DFT results

Within rev-vdW-DF2, zirconium atom replacing tungsten in a free-standing 2H-WSe2 monolayer (remark: not checked against measurements) is found to have a formation energy when neutral (from hcp Zr and bcc W) of -0.92 eV.